crystal & space group & case & theory & formation enthalpy [eV atom⁻¹] & lab value \\
\hline
Ti2NbZn & Fm-3m & no spin & r²SCAN & -0.05 & - \\
Ni4PdPt3 & P4mm & - & r²SCAN & -0.08 & - \\
CuGeAsS & I212121 & - & r²SCAN & -0.18 & - \\
MnP-type chromium arsenide & - & no spin & r²SCAN+rVV10 & -0.05 & - \\
Zr4CoCu3 & P4/mmm & - & r²SCAN & -0.15 & - \\
SrCaSi & Pnma & - & HSE06 & -0.48 & - \\
MgZn7In8P8S8 & P1 & - & HSE06 & -0.63 & - \\
Sr3Al2O6 (tristrontium aluminate) & I4/mmm & - & r²SCAN+rVV10 & -3.24 & Sr3Al2O6 (Pa-3): formation enthalpy = -3544.7 kJ/mol (298 K) \\